Simulation summary

At the LAK on r2SCAN geometries level, an In atom (neighbours O at 2.08, 2.11, 2.17, 2.18, 2.33 and 2.51 Å; nearest metal Ga at 3.18 Å; 3.87 Å from the defect) at interstitial H (charge 0; as H on metal; nearest metals Zn at 1.7 Å, Zn at 1.8 Å, Ga at 2.9 Å, Zn at 3.4 Å and Zn at 3.5 Å) in amorphous InGaZnO4 (cooled at 3 K/ps) (remark: a learned potential made the glass; this form is never the stable one in HSE06) shows a s-orbital spin population in the atom's PAW sphere of -0.004 electrons, a p-electron spin moment of the atom within its PAW sphere of -0.003 electrons and a d contribution to the atomic spin moment inside the PAW sphere of 0.001 electrons.
At the PBEsol on HSE06 geometries level, Ga_Si in low quartz (silica) (charge 0, spin 1/2, about C1 symmetry, nucleus: O with 1 Si at 1.69 Å and 1 Ga at 2.00 Å, with the most spin) (remark: HSE06, which gave the structure, may spread the hole too far) shows an isotropic hyperfine interaction with the oxygen-17 nucleus of -20.2 MHz, an axial component of the ¹⁷O hyperfine tensor, (A∥ − A_iso)/2 of -83.1 MHz, an electric quadrupole interaction constant eQV_zz/h of O-17 of -7.22 MHz and a spin density integrated over the atom's Voronoi cell of 0.562 electrons.
According to r2SCAN+SOC, φ-AgIn2 (I4/mcm) (r2SCAN structure) has a ρ₀λ product along a (constant mean free path approximation) of 9.64 ×10⁻¹⁶ Ω m², a ρλ along the c axis at constant λ of 9.83 ×10⁻¹⁶ Ω m² and a ρλ (constant λ, from direction-averaged σ) of 9.70 ×10⁻¹⁶ Ω m².
At the r²SCAN level, La_Ta in tantalum(V) nitride (Cmcm, no. 63) (Wyckoff position 8f, coordinated by 6 N at 2.09 Å on average) shows a Bader charge on La for defect charge state q = +4 of 1.96 e, a Bader charge on La for defect charge state q = 0 of 1.99 e and a Bader charge on La for defect charge state q = -2 of 1.91 e.
According to rev-vdW-DF2, the reaction Mo(N(CH3)2)4* → Mo(CH3NCH2)(N(CH3)2)3* + H* on Mo(110) precovered with 3.4 N(CH3)2 per nm² (1.75 nm² of surface per periodic cell) (remark: this method missed its lab check on clean surfaces' barriers; the barrier may be too low, as DFT didn't follow the whole path) has an activation energy from the adsorbed reactant of 0.22 eV, a transition-state energy relative to the gas-phase reactant of -0.64 eV and a coverage-induced shift of the transition-state energy from its clean-surface value, both relative to the gas phase of 2.97 eV.
According to r2SCAN-D4/SMD//B3LYP-D4, the rupture of the Ge–Cl bond on acid (H3O⁺) hydrolysis of Ge(OH)3-Cl in water (3 extra explicit H2O, [etchant] = 1 M, associative pathway) (remark: this method missed its lab check; the change with temperature is unreliable; probably too high, as the hydronium must stay beside the bond) has a log10 of the Eyring rate constant per bond (s⁻¹) at 80 °C and 1 M etchant of 0.7 and a log10 of the Eyring rate constant per bond (s⁻¹) at 160 °C and 1 M etchant of 0.8.
At the r²SCAN level, a Zn atom (neighbours O at 1.93, 1.95, 2.02 and 2.05 Å; nearest metal In at 3.04 Å; 2.35 Å from the defect) at interstitial H (charge +1; as a hydroxyl; nearest metals Zn at 2.4 Å, Zn at 2.5 Å, Ga at 2.6 Å, In at 2.7 Å and In at 2.8 Å) in amorphous In-Ga-Zn-O (In:Ga:Zn = 4:2:3) (remark: not checked against measurements; a learned potential made the glass; without the cell's charged background, about 0.2 eV higher per unit of positive charge; with the core hole its sign may differ) shows a Zn 1s binding energy shift in the initial-state approximation, relative to the Zn mean in the pristine film of 0.26 eV and a Zn 1s binding energy shift in the initial-state approximation, relative to the same atom without the defect of 0.28 eV.
According to transition-state theory on PBE0-D3(BJ), the gas-phase reaction Zn(OEt)2 + NH3 → Zn(NH2)(OEt) + EtOH (remark: not checked against measurements; the saddle lies below the separated products; the reactants first form a complex; the barrier from the reactants' complex may be much higher) has a log10 of the rate per molecule in s⁻¹ at a co-reactant partial pressure of 100 Pa and 200 °C of 3.5, a log10 of the rate per molecule in s⁻¹ at a co-reactant partial pressure of 100 Pa and 300 °C of 3.3 and a log10 of the rate per molecule in s⁻¹ at a co-reactant partial pressure of 100 Pa and 400 °C of 3.2.
At the HSE06 on r2SCAN geometries level, an O atom (bonded to 4 In; 3.85 Å from the defect) at an O vacancy holding one H (charge +1; as H on metal; the missing O was bonded to 3 In; nearest metals In at 2.3 Å, In at 2.7 Å, In at 2.8 Å, In at 2.8 Å and In at 3.6 Å) in amorphous In2O3 (remark: such values missed their lab check; a learned potential made the glass) shows an oxygen-17 quadrupolar coupling C_Q of 1.74 MHz.
According to transition-state theory on ωB97M-V//PBE0-D3(BJ), the gas-phase reaction SbH2(NHMe) → SbH3 + HN=CH2 (remark: not checked against measurements) has a log10[k∞(200 °C)/s⁻¹] of -20.9, a log10[k∞(300 °C)/s⁻¹] of -14.9 and a log10[k∞(400 °C)/s⁻¹] of -10.7.
According to r²SCAN, the Sn_Hf–F_i pair in monoclinic hafnium oxide (charge -3, atom: Sn with 7 O at 2.23 to 2.63 Å and 1 F at 2.52 Å, part of the defect) has a ground-state Bader charge of Sn of 1.54 e.
According to ωB97M-V//ωB97X-D3(BJ), the gas-phase dissociation Ni(dmap)2⁺ → Ni(dmap) + dmap⁺ (rearranged) (dmap: 1-dimethylamino-2-propoxo) (remark: not checked against measurements) has a D(0 K) of 2.88 eV.
According to PBE0-D3(BJ), the gas-phase reaction V(nPr)Cl3 → VCl3 + nPr has a d_reactant(V-C), leaving ligand of 1.969 angstrom, a total Wiberg-Mayer bond order to the leaving ligand of 0.89, a relaxed force constant of the cleaved bond, before cleavage of 222 N/m, a q_Bader(LG), reactant (LG = leaving group) of -0.15 e and a D_e (frozen fragment geometries) of 219 kJ/mol.
According to r²SCAN, a Zn atom (bonded to 4 O; 3.73 Å from the defect) at an O vacancy holding one H (charge -1; as H on metal; the missing O was bonded to 2 In and 1 Zn; nearest metals Ga at 1.1 Å, Zn at 1.8 Å, Zn at 2.0 Å, In at 3.3 Å and Zn at 3.4 Å) in amorphous In-Ga-Zn-O (In:Ga:Zn = 3:1:1) (remark: such values missed their lab check; a learned potential made the glass; it may ionize in a larger cell; metals trap two of the electrons, and in HSE06 such forms are almost never as stable as charge +1) has a ⁶⁷Zn NMR quadrupolar coupling parameter C_Q of -17.4 MHz and an asymmetry parameter of the nuclear quadrupole interaction of 0.42.
At the transition-state theory on r2SCAN+rVV10 level, the reaction Si-C + H2 → Si-H + H-C of one molecule with one Si-C bond in amorphous SiCN:H dielectric whose H atomic fraction is 39% (represented by Si36N22C28H54) (for cleavage of one typical 1.85 Å bond between the Si under attack (bound to 1 H, 1 N, 2 C) and the departing C (bound to 1 H, 3 Si, at 106°, 110° and 116° to that bond)) (remark: not checked against measurements; the glass is a bond-switching model; other bonds change too; may be several orders of magnitude too high; no tunnelling or back reaction) shows a log10 rate coefficient (s⁻¹, molecule already at the bond, 25 °C) of -43.8 and a log₁₀ k_eff (effective rate per bond in s⁻¹, equilibrium with 1 bar gas, 25 °C) of -47.2.
At the LAK + Landauer transport level, the Al_Si substitutional defect at the (011) twin boundary of MnP-type NiSi (number of solute atoms per unit GB area = 3.01 nm⁻²) (remark: the same calculation in r2SCAN missed its lab check on pure metals' clean boundaries; the solute hardly binds there; the solute's site lies off the boundary plane; may not be converged) shows a solute contribution to the specific grain boundary resistance of 0.5 fΩ m², an area-specific resistance of 2.39 fΩ m², a mean reflection coefficient for electrons of 57.2 % and a Landauer–Büttiker conductance per unit area of 0.2393 ×10¹⁵ S/m².